Q: What does ωB97M-V//ωB97X-D3(BJ) give for the gas-phase dissociation ZrCp(NH2)⁺ → ZrCp⁺ + NH2 (remark: not checked against measurements)?
A: The dissociation energy at 0 K is 4.16 eV.

Task: estimate the ωB97X-D3(BJ) result for the gas-phase reaction Al(CH3)3 + cyclo[CH2SiH2CH2SiH2] → Al(CH2SiH2CH2SiH2CH3)(CH3)2 (second reactant: a molecular model of a carbosilane ring of two Si; surface modeled: a low-k organosilicate) (remark: the new group bends back onto the metal, which a surface may not allow).
Answer: Al-C distance (broken bond, in the product) 4.60 Å, Al-C Mayer bond order (broken bond, in the product) 0.00, Al-C distance (new bond in the product) 1.97 Å, Al-C Mayer bond order (new bond in the product) 0.94, Si-C distance (new bond in the product) 1.86 Å and Si-C Mayer bond order (new bond in the product) 1.15

Task: estimate the rev-vdW-DF2 result for the reaction Sc(Cp)* → Sc* + (Cp)* on Al/Sc-terminated Al3Sc(111) (remark: a much lower path may exist; DFT didn't follow the whole path).
Answer: Sc-C distance in the transition state (breaking bond) 4.45 Å, magnitude of the transition state's imaginary frequency (rigid slab) 52 cm-1, net Bader charge on the adsorbate in the transition state 0.15 e and zero-point correction to the forward barrier -0.02 eV

Q: What does LDA on r²SCAN+rVV10 geometries give for the 180° domain wall parallel to (10-10) in SiC (wurtzite, P6_3mc) (IDB*, zigzag orientation, biaxial strain ε = -2% in the plane normal to [0001]) (remark: not checked against measurements)?
A: The wall energy is 547.2 mJ/m² and the barrier for the whole wall to move one step is 1072.4 mJ/m².

Task: estimate the LAK on r²SCAN geometries result for an O atom (bonded to 1 In, 1 Ga and 1 Zn; 3.18 Å from the defect) at an O vacancy (charge 0; the missing O was bonded to 1 In, 1 Ga and 2 Zn; nearest metals Zn at 1.8 Å, Ga at 2.1 Å, In at 2.5 Å, Zn at 2.6 Å and Zn at 2.9 Å) in amorphous In-Ga-Zn oxide (In:Ga:Zn = 1:1:2) (remark: such values missed their lab check; a learned potential made the glass).
Answer: quadrupole coupling C_Q of ¹⁷O 4.20 MHz

Task: estimate the ωB97X-D3(BJ) result for the product complex of the gas-phase ligand exchange RuCl2(CO)3 + AlH3 → RuHCl(CO)3 + AlH2Cl (singlet).
Answer: entropy at 298 K and 1 bar relative to the separated reactants -151.9 J/(mol K), Ru-Al distance (additional bond between the two reactants) 2.65 Å, Ru-Al Mayer bond order (additional bond between the two reactants) 0.33, Ru-H distance (additional bond between the two reactants) 1.69 Å, Ru-H Mayer bond order (additional bond between the two reactants) 0.53 and Cl-Al distance (additional bond between the two reactants) 2.22 Å

Task: estimate the r²SCAN result for a Ge-for-Ta substitution in orthorhombic tantalum(V) nitride (Wyckoff position 8f, coordinated by 6 N at 2.09 Å on average) (remark: this charge state isn't settled).
Answer: Bader charge of the Ge atom (defect charge +3) 2.21 e, Bader charge of the Ge atom (defect charge +2) 2.20 e and Bader charge of the Ge atom (defect charge -1) 2.15 e

Task: estimate the ωB97M-V//r²SCAN+rVV10 result for BH$_3$ on an a-SiO$_2$ surface with an OH density of 4.1 nm⁻² (not dissociated, surface concentration 0.69E14 cm-2) (remark: the same calculation in r2SCAN+rVV10 missed its lab check; one small patch, and a learned potential made the glass; the surface is metastable, as it has a lower form; at best metastable, as a reacted form is lower in r2SCAN+rVV10).
Answer: adsorption energy (against half a free B2H6 molecule) 0.05 eV

Q: What does TASK give for near-interface V_O, a-Al$_2$O$_3$ on bixbyite In$_2$O$_3$(001) (3-coordinated site (all Al) in amorphous Al$_2$O$_3$, 1.9 Å away from interface 2) (remark: one site in one model; one charge is only metastable; a lower structure may be missing; the same calculation in HSE06 missed its lab check)?
A: The transition level above valence band of bixbyite In2O3 (+2/+1) is 4.49 eV and the transition level above valence band of bixbyite In2O3 (+2/0) is 3.95 eV.

Task: estimate the r²SCAN+rVV10 result for an uncharged 180° domain wall in a CuInP2S6-type monolayer of CuInP2Se6 (at +4% biaxial strain, started between two rows of mobile ions, two walls per 4 cells) (remark: not checked against measurements; the wall may be at a saddle, and functionals differ widely).
Answer: wall energy (negative if stripes are preferred) -14.31 meV/Å, wall width (from the steepest gradient between rows) 5.8 Å and peak polar displacement between the walls as a share of the uniform layer's 1.02

Q: What does rev-vdW-DF2//r²SCAN+rVV10 give for the etch step (*N)2(*NH)SiF + HF(g) → (*N)2SiF2···*NH2 (HF adding across the Si-N back bond (to *NH)) on β-Si$_3$N$_4$(0001) with a mixed termination of 6.0 NH and 6.0 F per nm² (cell area 1.50 nm²) (remark: not checked against measurements)?
A: The adsorption energy before reaction (negative if bound) is -0.19 eV and the reaction energy (from the separated reactants to the product) is 0.23 eV.

Task: estimate the HSE06 on r²SCAN geometries result for an O atom (bonded to 3 Ga; 2.68 Å from the defect) at interstitial H (charge -1; as H on metal; nearest metals Ga at 1.6 Å, Ga at 2.3 Å, In at 2.5 Å, Ga at 3.0 Å and Ga at 3.2 Å) in amorphous InGaZnO4 (cooled at 270 K/ps) (remark: such values missed their lab check; a learned potential made the glass; usually not the lowest form at this charge).
Answer: quadrupole coupling C_Q of ¹⁷O 6.86 MHz